Task: estimate the RPBE//r2SCAN+rVV10 result for a neutral P atom on N's site in H-covered AlN(0001) (H on three top atoms in four, 1.00 nm² cell) (remark: r2SCAN+rVV10 missed its lab check; includes a rearrangement of the surface).
Answer: segregation energy from the sixth atomic layer to the second atomic layer (negative if favourable) -1.95 eV

Q: What does r2SCAN+rVV10 give for a neutral Zn atom on In's site in clean InAs (111)B substrate with the (2×2) surface structure (1.92 nm² cell) (remark: this method missed its lab check)?
A: The E_seg (layer 6 → layer 2), negative if favorable is 0.05 eV and the ΔE_seg (L6 → L4), <0 favourable is 0.05 eV.

Q: What does r2SCAN+rVV10 give for a neutral Sb atom on N's site in clean GaN(10-10) (1.32 nm² cell) (remark: this method missed its lab check; includes a rearrangement of the surface)?
A: The E_seg (layer 6 → layer 2), negative if favorable is -3.65 eV and the segregation energy from the sixth atomic layer to the third atomic layer, negative if favourable is -0.65 eV.